{"formula": "PdRhAs", "case": "film with its surfaces parallel to the (10-10) planes, ≈11-Å-thick layer with the outermost Pd substituted by Pt, indices in the ordered crystal's lattice basis", "xc": "PBEsol+DMFT", "largest long-lived d-shell local moment in the paramagnetic state [μB]": 0.070, "maximum equal-time d-shell moment [μB]": 1.188, "ratio of the quasiparticle effective mass to the band mass": 1.080}
{"formula": "MnCo2Ge", "sg": "Fm-3m", "xc": "PBEsol+DMFT", "largest long-lived d-shell local moment in the paramagnetic state [μB]": 3.370, "maximum equal-time d-shell moment [μB]": 3.554}